{"formula": "CoI3", "sg": "C2/m", "xc": "rVV10", "reciprocal of the direction-averaged inverse hole effective mass [m_0]": 1.414}
{"formula": "(0 1 0) La₄N₂O₃ surface", "sg": "C2/m", "case": "7.3 Å thick", "xc": "PBEsol", "E_vac − E_CBM [eV]": 1.60}